BaZnCoF6 in C2/c; r²SCAN+U; mean combined spin moment of each Co atom and the polarization it induces: 3 μB
ScTiNb in P4/nmm; DFT-r2SCAN (remark: With all its spins parallel, the crystal lies 28 meV per spin above this order in r2SCAN, which is far less than in the model. So its spins don't follow the model, and none of these values can be relied on); mean combined spin moment of each Ti atom and the polarization it induces: 1.53 μB
Ca2CrO3(PO4) in Cm; r²SCAN+U; mean combined spin moment of each Cr atom and the polarization it induces: 1 μB
Na6MnF8 in Fm-3m; r²SCAN+U; mean combined spin moment of each Mn atom and the polarization it induces: 5 μB